* Mn3Co5Ni2 (space group P4mm): PBEsol+SOC (remark: not the ground state) average DOS within approximately ±0.4 eV of the Fermi level 1.412 states/eV per atom, max. atomic spin moment ms 1.641 μB, maximum absolute site-resolved orbital moment m_orb 0.075 μB
* Ti5Ru6Zn (space group Immm), neutral antisite Zn on the Ru sublattice (next to 6 Ru, 6 Ti and 2 Zn), 24-atom supercell: OFR2 average DOS within approximately ±0.4 eV of the Fermi level 0.406 states/eV per atom
* Fe13Co3 (space group P4/mmm): r²SCAN+rVV10 average DOS within approximately ±0.4 eV of the Fermi level 0.551 states/eV per atom, spin polarization near EF -48.29 %, max. atomic spin moment ms 2.837 μB
* HfNi2Si2 (space group I4/mmm): HSE06 average DOS within approximately ±0.4 eV of the Fermi level 0.362 states/eV per atom
* Zr2VCo2Cu (space group C2/m): HSE12s average DOS within approximately ±0.4 eV of the Fermi level 0.547 states/eV per atom, Hill shear modulus 74.04 GPa, E_Hill 191.8 GPa, Poisson's ratio (Voigt–Reuss–Hill average) 0.295, longitudinal wave velocity of the polycrystalline aggregate 5.679 km/s, S-wave velocity of the polycrystalline material 3.062 km/s
* Ga5Al7 (space group C2/m), neutral antisite Ga on the Al sublattice (next to 7 Al and 5 Ga), 36-atom supercell: LDA average DOS within approximately ±0.4 eV of the Fermi level 0.418 states/eV per atom
* Y2MnPt3Al4 (space group P-4m2), neutral missing Pt atom (5-fold site), 30-atom supercell: vdW-DF2 average DOS within approximately ±0.4 eV of the Fermi level 0.663 states/eV per atom, spin polarization near EF -12.09 %, total spin moment per cell 7.414 μB, max. atomic spin moment ms 2.706 μB
* Mg3Ga13 (space group Amm2): LDA (remark: doubtful) average DOS within approximately ±0.4 eV of the Fermi level 0.407 states/eV per atom
* NbPd2Al3 (space group P4/mmm), Mn-on-Nb substitution, 1 out of 4: HISS average DOS within approximately ±0.4 eV of the Fermi level 0.260 states/eV per atom, spin polarization near EF -6.18 %, total spin moment per cell 3.366 μB, max. atomic spin moment ms 4.223 μB
* BaPd4BiP2 (space group P4/mmm), neutral missing Pd atom, 32-atom supercell: LDA average DOS within approximately ±0.4 eV of the Fermi level 0.560 states/eV per atom
* Cu2HgGeSe2Te2 (space group C2), In-on-Hg substitution, 1 out of 4: LDA average DOS within approximately ±0.4 eV of the Fermi level 0.188 states/eV per atom
* Nb6PtAl (space group Pm-3): BLYP average DOS within approximately ±0.4 eV of the Fermi level 1.185 states/eV per atom
* Ni3Fe (space group P4/nmm), Pd-on-Ni substitution (site 1 of 3), dopant: Pd, 16.7%: PBEsol+SOC average DOS within approximately ±0.4 eV of the Fermi level 1.346 states/eV per atom, total spin moment per cell 8.597 μB, max. atomic spin moment ms 2.601 μB, maximum absolute site-resolved orbital moment m_orb 0.062 μB
* Ba2Au3Sn4As (space group P-4m2), neutral Au self-interstitial, 30-atom supercell: HSE06 average DOS within approximately ±0.4 eV of the Fermi level 0.301 states/eV per atom
* ZrMoSeTe3 (space group P3m1), neutral missing Mo atom, 24-atom supercell: HSE06 average DOS within approximately ±0.4 eV of the Fermi level 0.409 states/eV per atom
* BaSrLa2Co4O10 (space group I4/mmm): HSE03 (remark: doubtful: the run may have ended in a false, metastable or unconverged electronic or spin state) average DOS within approximately ±0.4 eV of the Fermi level 0.131 states/eV per atom, spin polarization near EF 45.75 %, max. atomic spin moment ms 2.324 μB
* Ir2Ga (space group P2/m), neutral Ir vacancy (next to 2 Ga and 10 Ir), 24-atom cell: HSE06 average DOS within approximately ±0.4 eV of the Fermi level 0.384 states/eV per atom
* MnPd4Ni4 (space group I4/mmm): r2SCAN average DOS within approximately ±0.4 eV of the Fermi level 0.772 states/eV per atom, spin polarization near EF -60.49 %, max. atomic spin moment ms 3.881 μB
* Mg2TiIr5B2 (space group P4/mbm), Nb-on-Ti substitution, 1 out of 4: BEEF-vdW average DOS within approximately ±0.4 eV of the Fermi level 0.215 states/eV per atom
* orthorhombic SrCuO2, Lu-on-Sr substitution, 1 out of 8: PBEsol average DOS within approximately ±0.4 eV of the Fermi level 0.212 states/eV per atom
* ZrTi3V8 (space group P3m1), Cr-on-vanadium substitution (site 1 of 4), 1 out of 24: HSE06 (remark: doubtful: it relaxed to a cell whose proportions differ from the given one's by over 8%) average DOS within approximately ±0.4 eV of the Fermi level 0.977 states/eV per atom
* V6RhPt (space group Pm-3), Ir substituting for Rh, 1 in 4: HISS average DOS within approximately ±0.4 eV of the Fermi level 0.614 states/eV per atom
* TaIrRhZn (space group I-4m2): r2SCAN average DOS within approximately ±0.4 eV of the Fermi level 0.274 states/eV per atom
* HfTiNi2Cu2Ga2 (space group P-4m2), neutral Cu vacancy, 32-atom cell: r2SCAN average DOS within approximately ±0.4 eV of the Fermi level 0.458 states/eV per atom